Calculated properties

crystal; system; functional; remark; DOS within ~0.2 eV of EF [states/eV per atom]
Ca3Mg3In2Ga; (10-10) film, about 14 Å thick (on the ordered crystal's own axes), with Li for the outermost Ca; HISS; doubtful; 0.336